Computed values

- AgAuPS3 [C2, monoclinic]: r2SCAN+D4 volume per atom 21.6 Å^3/atom